Computed values

C10Cs6K4Pd3Pt2 (space group P1) | r2SCAN | net moment: 0.0 μB per atom
OTa6 (space group P-1) | r2SCAN | net moment: 0.0 μB per atom